| Compound | Space group | Functional | Opposite-spin valence band edge below the VBM [eV] | Opposite-spin conduction band edge above the CBM [eV] |
|---|---|---|---|---|
| CrSc2Rb3S6 | C2/m | r²SCAN | 0.03 | 0.10 |
| Cr5RbSe8 | C2/m | r²SCAN | 0.29 | 0.73 |
| PuLiRb2F6 | Fm-3m | r²SCAN+U | 4.24 | 0.96 |
| NaCu2TeCl8 | P-1 | r²SCAN+U+rVV10 | 0.36 | 2.00 |